First-principles data

formula  space group  theory  remark  result
Cs3Cr2Cl9  P63/mmc  r2SCAN+U+rVV10 and HSE06  -  highest polar longitudinal frequency 374 cm-1
defect chalcopyrite mercury gallium sulfide  -  r2SCAN meta-GGA  signs depend on the cell's orientation  electrons' part of the Pockels coefficient (r41) -2.84 pm/V; electrons' part of the Pockels coefficient (r63) -2.70 pm/V; electrons' part of the Pockels coefficient (r51) 0.56 pm/V; electrons' part of the Pockels coefficient (r13) 0.53 pm/V
Sr2DySbO6  P21/c  r2SCAN meta-GGA  -  percent change of axes for 1 percent of volume (a) 0.31; percent change of axes for 1 percent of volume (b) 0.34; percent change of axes for 1 percent of volume (c) 0.33
Ba2LaFe3O9  P-3m1  HSE06 hybrid DFT  -  electronic permittivity 14.4; refractive index 3.79; birefringence 1.015; reflectance below the gap 0.340; electronic polarisability 35.8 Å³ per formula unit